First-principles data

With rigid-ion Morse (force field), we obtain for SnSi2O6 (space group C222) (+3% uniaxial deformation along [010]) an elastic strain energy of 3.319 meV per atom and a uniaxial stress (+ tensile, − compressive) of 2.245 GPa.